| formula | method | net magnetic moment μ [μ_B/atom] |
|---|---|---|
| rock-salt SrPo | HSE06 hybrid DFT | 0.00 |